compound & symmetry & case & method & result \\
\hline
B$_{2}$Ba$_{2}$O$_{5}$ & P2$_{1}$, #4 & - & DFT-r2SCAN & average volume per atom 15.9 Å³ per atom \\
Ba4Zr3TiO12 & P4/mmm & - & DFT-r2SCAN & total magnetic moment per atom 0.00 μ_B/atom \\
AlCuP$_{4}$Si$_{2}$ & I-42m, #121 & neutral Cu vacancy, Cu-rich & DFT-r2SCAN & E$_{form}$ 1.65 eV \\
Mo$_{2}$O$_{8}$Pt & Pnnm, #58 & - & DFT-HSE06 & formation energy per atom -1.47 eV per atom \\